Computed values

Formula	Space group	System	Theory	Result	measured
Ba₃AlS₄Cl	Pnma	-	r²SCAN	ρ 3.99 g/cm³; E_compound − E_competing phases -38 meV atom⁻¹; cohesive energy per atom 4.84 eV/atom	-
Mn₂FeCr₃O₈	R3̄m	-	r2SCAN+U	ρ 4.91 g/cm³; E_compound − E_competing phases 3 meV atom⁻¹	-
cubic K₂LiAlF₆	-	-	r²SCAN	ρ 3.15 g/cm³; E_compound − E_competing phases -34 meV atom⁻¹; cohesive energy per atom 4.71 eV/atom	K2LiAlF6 (high-temperature form, P3m1): density = 2.998 g/cm³ (single crystal, X-ray density, X-ray diffraction)
BaMg₂O₃	P3̄m1	-	r²SCAN	ρ 5.09 g/cm³; E_compound − E_competing phases 331 meV atom⁻¹; cohesive energy per atom 4.90 eV/atom	-
Cs₂CoPd₂Se₄	Fmmm	-	HSE06	ρ 5.15 g/cm³	-
Rb2SrBe2H8	R-3m	-	r²SCAN	ρ 2.68 g/cm³; E_compound − E_competing phases 32 meV atom⁻¹; cohesive energy per atom 2.68 eV/atom	-
Ti₄Ta₂C₅	C2	spin-restricted	r²SCAN	ρ 8.11 g/cm³; cohesive energy per atom 7.56 eV/atom; N(E_F) 0.349 per eV per atom	-
Ba₂Ru₃O₁₀	C2/m	-	r²SCAN	ρ 6.29 g/cm³; E_compound − E_competing phases 24 meV atom⁻¹; cohesive energy per atom 5.13 eV/atom; N(E_F) 0.27 per eV per atom	-
SrCa2Sb2	P-3m1	-	r2SCAN+rVV10	ρ 3.80 g/cm³; E_compound − E_competing phases -13 meV atom⁻¹; cohesive energy per atom 3.64 eV/atom	-
ZrTiSi₂	Pmn2₁	-	r²SCAN	ρ 5.00 g/cm³; E_compound − E_competing phases 20 meV atom⁻¹; cohesive energy per atom 5.80 eV/atom; N(E_F) 0.24 per eV per atom	-
W₄MoO₁₂	C2/m	-	r²SCAN	ρ 8.57 g/cm³; E_compound − E_competing phases 130 meV atom⁻¹; cohesive energy per atom 6.29 eV/atom; N(E_F) 0.24 per eV per atom	-
Ge₃SiTe₄	Pm3̄m	-	r2SCAN+rVV10	ρ 6.12 g/cm³; E_compound − E_competing phases 126 meV atom⁻¹; cohesive energy per atom 3.32 eV/atom; N(E_F) 0.03 per eV per atom	-